Formula, Space group, System, Functional, Remark, Result
trigonal YOF, -, As_F center, DD-RSH-CAM, -, "shortest As–O bond length, q = +6 1.81 Å; displacement of As from the lattice site in charge state +6 2.06 Å; displacement of As from the lattice site in charge state +4 2.18 Å; displacement of As from the lattice site in charge state +2 2.08 Å"
ordered inverse spinel SnZn₂O₄, "P4₁22, tetragonal", Asᵢ center, HSE06, the guest may have taken a host atom's site, "shortest As–O bond length, q = +5 1.83 Å"
yttrium aluminum garnet (Al₅Y₃O₁₂), -, As_Y center, HSE06, -, "shortest As–O bond length, q = -2 2.11 Å; displacement of As from the lattice site in charge state -2 0.92 Å"